Computed values

Q: What does r2SCAN+U shifted to the HSE06 gap give for orthorhombic CoGdKO₃ (Cmcm)?
A: The n (E ∥ a, λ = 589 nm) is 2.01, the index of refraction along b at a wavelength of 589 nm is 1.80 and the n (E ∥ c, λ = 589 nm) is 1.97.

Task: estimate the r2SCAN shifted to the HSE06 gap result for CsCmNb2O7 (Pmc21).
Answer: n (E ∥ a, λ = 589 nm) 2.11, index of refraction along b at a wavelength of 589 nm 2.08 and n (E ∥ c, λ = 589 nm) 2.06

Task: estimate the r2SCAN shifted to the HSE06 gap result for Li3Mn2TaS6 (C2/m).
Answer: n (E ∥ a, λ = 589 nm) 3.29, index of refraction at 589 nm for light polarized perpendicular to the ab-plane 3.08 and index of refraction along b at a wavelength of 589 nm 3.72

Q: What does r2SCAN+rVV10 shifted to the HSE06 gap give for tetragonal SnHgK₂Te₄ (I4̄2m)?
A: The ordinary refractive index at 589 nm is 3.19 and the n (E ∥ c, λ = 589 nm) is 4.32.

Task: estimate the r2SCAN shifted to the HSE06 gap result for Ce(AsO4)F (Pnma).
Answer: n (E ∥ a, λ = 589 nm) 1.98, index of refraction along b at a wavelength of 589 nm 2.02 and n (E ∥ c, λ = 589 nm) 2.11

Task: estimate the r2SCAN+rVV10 shifted to the HSE06 gap result for C14H28Eu2N4O24 (P-1).
Answer: refractive index for 589 nm light polarised at an angle of 18° to the b-axis 1.58, refractive index at 589 nm for light polarized at 46° to a 1.65 and principal refractive index at 589 nm (axis inclined 52° to c) 1.71

Q: What does r2SCAN+rVV10 shifted to the HSE06 gap give for rhombohedral MgAg₃Na₃Br₈ (R3̄m)?
A: The ordinary refractive index at 589 nm is 1.92 and the n (E ∥ c, λ = 589 nm) is 1.90.

Task: estimate the r2SCAN shifted to the HSE06 gap result for trigonal GaPbTlF₆ (P312).
Answer: ordinary refractive index at 589 nm 1.66 and n (E ∥ c, λ = 589 nm) 1.63

Q: What does r2SCAN+rVV10 shifted to the HSE06 gap give for monoclinic BaGe₂Br₆ (C2/m)?
A: The refractive index at 589 nm for light polarized at 26° to a is 2.08, the principal refractive index at 589 nm (axis inclined 58° to c) is 2.18 and the index of refraction along b at a wavelength of 589 nm is 3.10.

Q: What does r2SCAN+rVV10 shifted to the HSE06 gap give for orthorhombic CaSr₂As₂ (Ibam)?
A: The n (E ∥ a, λ = 589 nm) is 3.22, the index of refraction along b at a wavelength of 589 nm is 3.19 and the n (E ∥ c, λ = 589 nm) is 3.40.

Q: What does r2SCAN shifted to the HSE06 gap give for Mg9Si5 (P63/m)?
A: The ordinary refractive index at 589 nm is 4.89 and the n (E ∥ c, λ = 589 nm) is 6.14.

Task: estimate the r2SCAN+rVV10 shifted to the HSE06 gap result for orthorhombic BiCs₂Br₅ (Pnma).
Answer: n (E ∥ a, λ = 589 nm) 2.07, index of refraction along b at a wavelength of 589 nm 2.14 and n (E ∥ c, λ = 589 nm) 2.14

Q: What does r2SCAN+rVV10 shifted to the HSE06 gap give for monoclinic Tl₄Rb₃Cl₈ (C2/m)?
A: The n (E ∥ c, λ = 589 nm) is 1.78, the refractive index along a* (λ = 589 nm) is 1.89 and the index of refraction along b at a wavelength of 589 nm is 1.89.

Q: What does r2SCAN shifted to the HSE06 gap + SOC give for orthorhombic PtRb₂Po₂ (Immm)?
A: The n (E ∥ a, λ = 589 nm) is 4.35, the index of refraction along b at a wavelength of 589 nm is 3.17 and the n (E ∥ c, λ = 589 nm) is 2.34.

Task: estimate the r2SCAN+U shifted to the HSE06 gap result for LiMn(PO4)F (P-1).
Answer: refractive index at 589 nm for light polarized at 50° to a 1.66, refractive index for 589 nm light polarised at an angle of 32° to the b-axis 1.79 and principal refractive index at 589 nm (axis inclined 33° to c) 1.90

Q: What does r2SCAN+rVV10 shifted to the HSE06 gap give for triclinic C₁₅H₁₀Br₂N₂O₂ (P1̄)?
A: The refractive index at 589 nm for light polarized at 16° to a is 1.58, the refractive index for 589 nm light polarised at an angle of 32° to the b-axis is 2.02 and the principal refractive index at 589 nm (axis inclined 28° to c) is 2.46.

Task: estimate the r2SCAN+rVV10 shifted to the HSE06 gap result for tetragonal YOAt (P4/nmm).
Answer: ordinary refractive index at 589 nm 2.41 and n (E ∥ c, λ = 589 nm) 2.23

Task: estimate the r2SCAN+U shifted to the HSE06 gap result for TlCrO3 (Pnma).
Answer: n (E ∥ a, λ = 589 nm) 2.74, index of refraction along b at a wavelength of 589 nm 2.79 and n (E ∥ c, λ = 589 nm) 2.78

Task: estimate the r2SCAN shifted to the HSE06 gap result for monoclinic RuLuCa₂O₆ (C2/m).
Answer: principal refractive index at 589 nm (axis inclined 24° to c) 2.39, refractive index for 589 nm light polarised at an angle of 31° to the b-axis 2.44 and refractive index at 589 nm for light polarized at 59° to a 2.45

Q: What does r2SCAN shifted to the HSE06 gap give for orthorhombic Ga₂CaS₄ (Cccm)?
A: The n (E ∥ a, λ = 589 nm) is 2.47, the index of refraction along b at a wavelength of 589 nm is 2.29 and the n (E ∥ c, λ = 589 nm) is 2.29.

Task: estimate the r2SCAN shifted to the HSE06 gap result for rhombohedral InNa₆F₁₂ (R3̄).
Answer: ordinary refractive index at 589 nm 1.48 and n (E ∥ c, λ = 589 nm) 1.45

Task: estimate the r2SCAN+rVV10 shifted to the HSE06 gap result for monoclinic Np₃Ba₂Se₈ (C2/m).
Answer: refractive index along a* (λ = 589 nm) 2.54, n (E ∥ c, λ = 589 nm) 2.93 and index of refraction along b at a wavelength of 589 nm 3.02

Task: estimate the r2SCAN shifted to the HSE06 gap result for orthorhombic V₂NbTlO₈ (Pnma).
Answer: n (E ∥ a, λ = 589 nm) 2.27, index of refraction along b at a wavelength of 589 nm 2.27 and n (E ∥ c, λ = 589 nm) 2.29

Task: estimate the r2SCAN shifted to the HSE06 gap result for monoclinic NpBa₂Li₂S₅ (C2/m).
Answer: refractive index at 589 nm for light polarized at 24° to a 2.22, index of refraction along b at a wavelength of 589 nm 2.33 and principal refractive index at 589 nm (axis inclined 52° to c) 2.39